DFT-PBEsol gives β-MoB (Cmcm) a density of states N(E) averaged over approximately E_F ± 0.4 eV of 0.432 states/eV per atom.